Calculated properties

We ran HSE06 on a substitutional gold impurity adjacent to vanadium at an interstitial site in c-silicon (charge +1, spin 1/2, about C2v symmetry, nucleus: Au with 4 Si at 2.40 to 2.46 Å and 1 V at 2.75 Å, part of the defect, 2.75 Å from the atom with the most spin) (remark: transition-metal guests' couplings missed their lab check; the ground state is unsure; may be spin-contaminated; rough, as it's sensitive to the k-mesh; the orbital term is left out, and may be large) and found that its isotropic hyperfine parameter a for ¹⁹⁷Au is 50.1 MHz and its ¹⁹⁷Au hyperfine anisotropy parameter (A_∥ − a_iso)/2 is -11.8 MHz.